Within DFT (r2SCAN), substitutional Cr on the Al site (Cr_{Al}) in wurtzite aluminium nitride (+1 charge state with 2 unpaired e⁻) is found to have a displacement of Cr from the lattice site of 0.04 Å.